Simulation summary

TiTaCo5Pt (Pmm2), Nb at the Ta position, substituted fraction x = 1/4
functional: GGA-PBEsol
average DOS within approximately ±0.4 eV of the Fermi level: 1.067 states/eV per atom

HfZrCS (R3m), neutral Zr-on-Hf antisite, 28-atom cell
functional: GGA-PBEsol
remark: doubtful
average DOS within approximately ±0.4 eV of the Fermi level: 0.169 states/eV per atom

MgYCoCu3 (R3m)
functional: r²SCAN
average DOS within approximately ±0.4 eV of the Fermi level: 0.631 states/eV per atom
mixing enthalpy with respect to F-43m MgYCu4 and F-43m MgYCo4: 81.13 meV atom⁻¹

AuIn2 (Fm-3m), Rh substituting for In, 1 in 16
functional: MS-B86bl
remark: doubtful
average DOS within approximately ±0.4 eV of the Fermi level: 0.405 states/eV per atom

TiW2AlC2 (P6_3/mmc), Si at the Al position, substituted fraction x = 1/8
functional: GGA-PBEsol
average DOS within approximately ±0.4 eV of the Fermi level: 0.438 states/eV per atom

Sc2RuAl3 (P63/mmc)
functional: HSE
average DOS within approximately ±0.4 eV of the Fermi level: 0.448 states/eV per atom

Ru2NiAgAl6 (C2), Zn at the Al position (site 4 of 6), substituted fraction x = 1/18
functional: GGA-PBEsol
average DOS within approximately ±0.4 eV of the Fermi level: 0.241 states/eV per atom

1T-tantalum(IV) sulfide, Ti at the Ta position, substituted fraction x = 1/9
functional: r2SCAN+D3(BJ)
average DOS within approximately ±0.4 eV of the Fermi level: 0.454 states/eV per atom

PtAu2Cu3 (C2/m), neutral O at an interstitial site, 36 atoms/cell
functional: r2SCAN+D3(BJ)-ATM
average DOS within approximately ±0.4 eV of the Fermi level: 0.320 states/eV per atom

NiAuAgIn2 (P3m1), neutral Ag-on-In antisite defect (next to 3 Ag, 3 Au, 3 In and 2 Ni), 30 atoms/cell
functional: HSE
average DOS within approximately ±0.4 eV of the Fermi level: 0.371 states/eV per atom

HfIn2 (P4/mmm), neutral Hf-site vacancy, 24 atoms/cell
functional: HSE
average DOS within approximately ±0.4 eV of the Fermi level: 0.583 states/eV per atom

Nb2MoVS8 (P-6m2), Sb at the S position (site 1 of 4), doped with 3.12% antimony
functional: rVV10
average DOS within approximately ±0.4 eV of the Fermi level: 0.474 states/eV per atom
spin polarization near the Fermi level: -10.42 %
total spin magnetic moment of the cell: 4.109 μ_B
max. atomic spin moment m_s: 0.857 μ_B

La2Rh2In3 (C2/m), Ga at the In position (next to 2 In, 6 La and 4 Rh), doped with 16.7% gallium
functional: optB86b-vdW
average DOS within approximately ±0.4 eV of the Fermi level: 0.650 states/eV per atom

Ti3S5Te (P3m1), P at the Te position, substituted fraction x = 1/4
functional: HSE06+D3(BJ)
average DOS within approximately ±0.4 eV of the Fermi level: 0.164 states/eV per atom

Ta5WTiC7 (R3m), Nb substituting for Ta (site 5 of 5), 20% Nb
functional: HSEsol
average DOS within approximately ±0.4 eV of the Fermi level: 0.274 states/eV per atom

In6Al2N5P3 (P1), Co substituting for Al (next to 1 N), 1 in 4
functional: GGA-PBEsol
remark: doubtful: it relaxed to a cell whose proportions differ from the given one's by over 8%
average DOS within approximately ±0.4 eV of the Fermi level: 0.137 states/eV per atom

ScTiVIr2 (I-4m2)
functional: vdW-DF3-opt2
average DOS within approximately ±0.4 eV of the Fermi level: 0.844 states/eV per atom

MoPt9Cu2 (P4/mmm), neutral Pt-site vacancy (site 3 of 4), 48 atoms/cell
functional: BEEF-vdW
average DOS within approximately ±0.4 eV of the Fermi level: 0.975 states/eV per atom

Ni7RhAl8 (Cmmm), pair in the middle configuration
functional: GGA-PBEsol
average DOS within approximately ±0.4 eV of the Fermi level: 0.450 states/eV per atom
pair association energy (negative favors association): 0.005 eV

MgLaSn2 (I-42m), Au at the Mg position, substituted fraction x = 1/8
functional: BLYP
average DOS within approximately ±0.4 eV of the Fermi level: 0.366 states/eV per atom

Rh4Zn2SnSi (P4/mmm), neutral C at an interstitial site, 32 atoms/cell
functional: r²SCAN
average DOS within approximately ±0.4 eV of the Fermi level: 0.295 states/eV per atom

VRh2 (Fmmm)
functional: r2SCAN+SOC
average DOS within approximately ±0.4 eV of the Fermi level: 1.100 states/eV per atom

Sr8In2P (P-1)
functional: r²SCAN
average DOS within approximately ±0.4 eV of the Fermi level: 0.780 states/eV per atom

WTi2VC4 (R-3m)
functional: GGA-PBEsol
average DOS within approximately ±0.4 eV of the Fermi level: 0.365 states/eV per atom